Computed values

- AlN(10-10) with coadsorbed OH (one on each surface Al) and H (one on each surface N), etch step *Al + *OH + HBr(g) → *Al-Br + H2O(g) (HBr turning OH into H2O), A<sub>cell</sub> = 0.93 nm²: HSE06-D3(BJ)//r2SCAN+rVV10 (remark: not checked against measurements; a barrierless path may exist; a higher saddle may lie on the way; the saddle covers only a later part of the step; the saddle covers only part of the step; the surface is metastable, as it has a lower form) transition-state energy relative to the adsorbed products 0.65 eV
- aqueous oxidation of the Si-Si bond of Si(GeH3)(SiH3)(OH)-SiH3 (a cluster model of SiGe) by peracetic acid, 1 M etchant, +3 explicit H2O, multi-step oxidation: r2SCAN-D4/SMD//B3LYP-D4 (remark: this method missed its lab check; the change with temperature is unreliable) lg(k/s⁻¹) per bond from Eyring theory at 80 °C and c(etchant) = 1 mol/L 1.3
- decomposition of surface-bound SiH<sub>3</sub>N(CH<sub>3</sub>)<sub>2</sub> to SiH<sub>2</sub>N(CH<sub>3</sub>)<sub>2</sub>* and H* on Ru/Si-terminated CsCl-type RuSi (110): harmonic transition-state theory on RPBE//rev-vdW-DF2 (remark: the saddle has no imaginary mode on a rigid slab; it probably has a faster way to split) log10(k<sub>1</sub>/s⁻¹), forward step, T = 200 °C 11.8, log10(k<sub>1</sub>/s⁻¹), forward step, T = 300 °C 12.0, log10(k<sub>1</sub>/s⁻¹), forward step, T = 400 °C 12.2, base-10 logarithm of the per-site reverse rate constant in s⁻¹ at 300 °C and unit coverages 11.0, log10 of the reaction probability per gas-surface collision at 300 °C -0.1
- elementary step Al(N(CH<sub>3</sub>)<sub>2</sub>)F* → F* + Al(N(CH<sub>3</sub>)<sub>2</sub>)* on the Al/Ir termination of IrAl(110): r2SCAN+rVV10//rev-vdW-DF2 (remark: this method puts whole depositions too far uphill) reaction energy for separately adsorbed reactants and products 1.29 eV
- Pca2_1 HfO<sub>2</sub>:(Y,Ge) with 12.5% Y and 6.25% Ge on the cation sublattice and 3.12% charge-compensating V_O on the O sublattice, zero pressure, single Hf<sub>26</sub>Y<sub>4</sub>Ge<sub>2</sub>O<sub>62</sub> SQS realization, lowest switching path found with all atoms free to move independently, 32 f.u.: HSE06 on r2SCAN+rVV10 geometries calculated bandgap (at the transition state) 5.17 eV
- an extra N atom in amorphous Ta36Si14N50, mean over cells: r2SCAN (remark: not checked against measurements; a saddle's energy may be too low, if the glass itself settled; a cell of the glass isn't fully settled; exchange with the host's own atoms wasn't searched, and may be easier; a learned potential made the glass) zero-point correction to the activation energy of permeation (from N2 gas) 0.00 eV
- F⁻ + TiF(OH)⁺ ion-pair channel of gas-phase TiF<sub>2</sub>(OH) under electron impact: PBE0-D3(BJ)//ωB97X-D3(BJ) (remark: not checked against measurements) 0 K thermochemical threshold energy 10.31 eV
- the fourth transition state in the aqueous cleavage of the Si-N bond of Si(OH)2F-NHSiH3 (a cluster model of silicon nitride) by OH⁻, 3 further explicit waters, etchant at 1 mol/L, associative path; at this point: Si-N breaks: ωB97M-V/SMD//B3LYP-D4 Wiberg bond index of the Si–N bond to the leaving group 0.22, IAO atomic charge at the Si centre 1.88 e, partial charge on the leaving nitrogen from intrinsic atomic orbital analysis -0.97 e
- the gas-phase dissociation CH2FCHF2 → CH2FCF2 + H, parent molecule: 1,1,2-trifluoroethane: B2GP-PLYP-D3(BJ)//ωB97X-D3(BJ) (remark: not checked against measurements) dissociation energy at 0 K 4.21 eV
- SiBrCH<sub>3</sub>* → CH<sub>3</sub>* + SiBr* on Si-terminated tetragonal WSi<sub>2</sub>(112): harmonic transition-state theory on r2SCAN+rVV10//rev-vdW-DF2 (remark: the same calculation in rev-vdW-DF2 missed its lab check on barriers; a much lower path may exist) log10(k<sub>1</sub>/s⁻¹), forward step, T = 200 °C -1.7, log10(k<sub>1</sub>/s⁻¹), forward step, T = 300 °C 0.8, log10(k<sub>1</sub>/s⁻¹), forward step, T = 400 °C 2.5, base-10 logarithm of the per-site reverse rate constant in s⁻¹ at 300 °C and unit coverages -0.9
- IrH(CO)<sub>4</sub> + SiH<sub>2</sub>Cl<sub>2</sub> → IrCl(CO)<sub>4</sub> + SiH<sub>3</sub>Cl (gas-phase ligand exchange): CCSD(T)//ωB97X-D3(BJ) (remark: not checked against measurements) Δ<sub>r</sub>H(298 K) 97.6 kJ/mol
- a-InGaZnO (In:Ga:Zn = 10:1:1), O atom (of a hydroxyl; neighbours Zn at 2.12 Å (which has 4 O), In at 2.19 Å (5 O), In at 2.20 Å (6 O); H at 0.982 Å; 0.98 Å from the defect) at interstitial H (charge +1; as a hydroxyl; nearest metals In at 2.5 Å, In at 2.6 Å, Zn at 2.8 Å, In at 3.1 Å and Ga at 3.3 Å): LAK with a full core hole on r2SCAN geometries (remark: such values missed their lab check; a learned potential made the glass) O K-edge absorption onset shift relative to the same atom without the defect 2.49 eV, O K-edge XAS centroid shift vs. the same atom in the defect-free structure 0.88 eV
- cubic Laves phase Al<sub>2</sub>La [#227], monocrystalline, zero surface specularity, mean over crystallographic orientations: PBEsol + a Boltzmann size-effect model (remark: not checked against measurements; its bulk resistivity comes from a calculation that missed its lab check) electrical resistivity at T = 295 K for a square cross-section interconnect line with 5 nm width 80.7 μΩ cm, electrical resistivity at T = 295 K for a square cross-section interconnect line with 10 nm width 64.8 μΩ cm, electrical resistivity at T = 295 K for a square cross-section interconnect line with 20 nm width 57.1 μΩ cm, electrical resistivity at T = 295 K for a square cross-section interconnect line with 50 nm width 52.7 μΩ cm
- Rh(C<sub>2</sub>H<sub>4</sub>)<sub>2</sub>(acac)/N<sub>2</sub>O thermal ALD process for Rh on Rh(111), doses: 10 Pa for 2 s then 100 Pa for 10 s, with 5 s purges, acac: acetylacetonate: a mean-field microkinetic model on rev-vdW-DF2 (worse than guessing on published processes) (remark: this model missed its lab check; the model has no sink for the precursor's carbon, so any that stays limits growth; rests on which adsorbates are assumed to crowd each other; the precursor may go on decomposing, so the real window may end far lower; the film may be impure) lower limit of the ALD temperature window (scanned from 50 to 400 °C) 275 °C
- Zr–In pair (neutral atoms, isolated), lowest-energy electronic solution found, vs. two non-interacting atoms: scalar-relativistic MP2 (remark: not checked against measurements) interaction energy at a separation of 1.5 Å 31.50 eV, interaction energy at a separation of 1.6 Å 21.54 eV, interaction energy at a separation of 2 Å 4.048 eV, interaction energy at a separation of 2.2 Å 0.849 eV, interaction energy at a separation of 2.4 Å -0.604 eV
- first intermediate in the aqueous cleavage of the Si-C bond of Si(CH3)2(OH)-CH3 (a cluster model of a low-k organosilicate) by acid hydrolysis with H3O⁺, 3 further explicit waters, etchant at 1 mol/L, dissociative path; at this point: with the bond broken and nothing in its place: ωB97M-V/SMD//B3LYP-D4 Wiberg bond index of the Si–C bond to the leaving group 0.07, IAO atomic charge at the Si centre 1.73 e, partial charge on the leaving carbon from intrinsic atomic orbital analysis -0.66 e
- Lu-doped layered hexagonal GaN (50% of cation sites, layers held flat), relaxed lattice parameters and positions (zero stress), one Ga<sub>24</sub>Lu<sub>24</sub>N<sub>48</sub> SQS, no configurational averaging: HSE06 on r2SCAN+rVV10 geometries (remark: this method missed its lab check) calculated bandgap (counting any defect levels) 2.21 eV
- gas-phase reaction cyclo[CH(SiCl3)CHCHCHCH] → Cp + SiCl3: r2SCAN+rVV10//PBE0-D3(BJ) (remark: not checked against measurements) Δ<sub>r</sub>H(298 K) 286.9 kJ/mol
- the reaction Co(CO)4(g) + 2 SiHCl3(g) + 2 H2(g) → CoSi2(s) + 4 CO(g) + 6 HCl(g): ωB97M-V with measured sublimation enthalpies and rev-vdW-DF2's formation energy of the solid (remark: this method missed its lab check) reaction enthalpy at 298 K 3.20 eV
- gaseous CoCl(CO), name: carbonylchlorocobalt: binary-encounter-Bethe (BEB) theory on Hartree-Fock orbitals with an ωB97M-V threshold (remark: not checked against measurements; Hartree-Fock's electronic state may differ from DFT's) total EI cross section (70 eV) 8.21 Å², total EI cross section (100 eV) 8.26 Å², total EI cross section (200 eV) 7.03 Å², total EI cross section (500 eV) 4.46 Å², total EI cross section (1000 eV) 2.81 Å²
- Ru(0001) surface with a 1/4 ML p(2×2) oxygen adlayer in hcp hollow sites, surface Ru atom (bonded to 9 Ru, and to O of the adsorbate; 1.2 Å below the adsorbate-free surface's top heavy atom; one of 2 alike) beside reacted O3 (split into O (on Ru) and O2 (on Ru)), areal coverage of 0.99 per square nanometer: r2SCAN on r2SCAN+rVV10 geometries (remark: other products may be lower) ground-state Bader charge of Ru 0.26 e, final-state Bader charge of Ru, including the core-hole charge -0.06 e, range of initial-state Ru 3d5/2 core-level shifts among like atoms (max − min) 0.13 eV
- non-crystalline SiO<sub>2</sub> with 4.1 surface OH groups per square nanometer, reaction O-[C2H6ClSi]* + Hf(NMe2)4 → O-Hf(NMe2)3* + [C2H6ClSi]NMe2 (Hf(NMe2)4 = tetrakis(dimethylamido)hafnium) at a full inhibitor layer of dichlorodimethylsilane (bound by SiMe2Cl2 + H* → SiC2H6Cl* + HCl; 2.8 per nm²), in-plane cell area 1.45 nm²: rev-vdW-DF2//r2SCAN+rVV10 (remark: not checked against measurements; one patch of a glass that a learned potential made; the slab has a lower form) ΔE<sub>r</sub> for forming the adsorbed products from the non-interacting reactants 0.73 eV, net reaction energy with reactants and products at infinite separation -0.50 eV
- amorphous InGaZnO4 of low density (4.75 g/cm³), O atom (bonded to 1 In and 3 Zn at 1.90 to 2.13 Å), defect-free, quenched sample 2: HSE06 on r2SCAN geometries (remark: such values missed their lab check; a learned potential made the glass) C_Q (e²qQ/h) of ¹⁷O 3.03 MHz
- amorphous In-Ga-Zn oxide (In:Ga:Zn = 1:2:1), Ga atom (bonded to 4 O; 3.92 Å from the defect) at interstitial H (charge -1; as a hydroxyl; nearest metals In at 2.5 Å, In at 2.6 Å, In at 2.6 Å, Ga at 2.9 Å and In at 3.0 Å): r2SCAN (remark: such values missed their lab check; a learned potential made the glass; it may ionize in a larger cell; metals trap two of the electrons, and in HSE06 such forms are almost never as stable as charge +1; includes a lasting rearrangement of the glass) C_Q(⁷¹Ga) -15.7 MHz, η (EFG) 0.80
- V_O defect in the interface region of a-Al<sub>2</sub>O<sub>3</sub> on a-InGa<sub>3</sub>Zn<sub>2</sub>O<sub>8</sub>, 5.1 Å into the amorphous Al2O3 from interface 2, total charge +2, reaction: H in the O vacancy + H on a nearby anion → the vacancy + H2: r2SCAN + transition-state theory with a kT/h prefactor (remark: one path at one site in one model; the reactants have a lower arrangement; not checked against measurements) log10 of the forward rate constant (s⁻¹) from the ZPE-corrected barrier at 125 °C 6.0, log10 of the forward rate constant (s⁻¹) from the ZPE-corrected barrier at 400 °C 9.1
- InF<sub>3</sub>(s) [R-3c], etch reaction InF3(s) + 2 Hhfac(g) → InF(hfac)2(g) + 2 HF(g): ωB97M-V//r2SCAN+rVV10 (remark: only r2SCAN+rVV10 has a lab check's verdict) energy of the overall reaction per atom removed 2.14 eV
- a (100) superlattice of rutile TiO2 and HfO2, 1 and 3 cation planes in turn, stress-free, space group P2, the ideal rutile cell's axes: LDA (remark: not checked against measurements) lattice constant a 4.729 Å, b-axis lattice constant 4.727 Å, c-axis length 3.156 Å, formula unit volume V<sub>fu</sub> 35.27 Å^3, max. cell-angle deviation from 90° 0.8 deg
- atomic O adsorbed on 4H-SiC(0001), with one H on each top Si atom, surface concentration 1.02E14 cm-2: RPBE-D3//r2SCAN+rVV10 (remark: not checked against measurements; at best metastable, as a reacted form is lower in r2SCAN+rVV10; a bond of the surface opens) E<sub>ad</sub> (negative values indicate attraction to the surface) -3.03 eV, adsorption energy relative to ½ O<sub>2</sub> -0.14 eV
- gas-phase dissociative electron attachment e⁻ + BH2(SiMe3) → BH(SiMe3) + H⁻: PBE0-D3(BJ)//ωB97X-D3(BJ) (remark: not checked against measurements) 0 K thermochemical threshold energy 3.53 eV
- reaction step ScBr<sub>3</sub>* + Al(N(CH<sub>3</sub>)<sub>2</sub>)3* → ScBr<sub>2</sub>* + Al(N(CH<sub>3</sub>)<sub>2</sub>)3Br* on Al<sub>3</sub>Sc(111) with both Al and Sc in the terminating layer: rev-vdW-DF2 (remark: this method missed its lab check) activation barrier with respect to the separately adsorbed reactants 1.22 eV
- Hf–Pb pair (neutral atoms, isolated), lowest-energy electronic solution found, vs. two non-interacting atoms: scalar-relativistic PBE0 (remark: not checked against measurements) interaction energy at a separation of 0.45 Å 7787.8 eV, interaction energy at a separation of 0.5 Å 5445.4 eV, interaction energy at a separation of 0.6 Å 2789.3 eV, interaction energy at a separation of 0.7 Å 1545.6 eV, interaction energy at a separation of 0.8 Å 896.4 eV, interaction energy at a separation of 0.9 Å 539.4 eV
- bare W(110) surface, reaction MoCl5 → MoCl4* + Cl* at a full inhibitor layer of benzaldehyde (bound by benzaldehyde → C7H5O* + ½ H2; 2.0 per nm²), in-plane cell area 1.48 nm²: r2SCAN+rVV10 (remark: an unconfirmed saddle; other bonds change too; the inhibitors move aside, over an unknown barrier) reacting Mo-Cl distance at the transition state 2.77 Å, reacting Mo-W distance at the transition state 2.71 Å, reacting Cl-W distance at the transition state 2.48 Å